DFT results

1. In3SbSe3 in Pm, (010) surface: r2SCAN+rVV10 surface energy 0.43 J/m²
2. LaGa6 in P4/nbm, (100)-oriented surface: r²SCAN surface energy 0.75 J/m²